- interstitial hydrogen in amorphous indium magnesium oxide (In:Mg = 5:1), 145-atom sample no. 3: HSE06 (remark: a learned potential made the glass; the activation energy is too high, to judge by measurements on In-Ga-Zn oxides) effective long-range hopping barrier with the deepest site as energy zero, charge +1 1.39 eV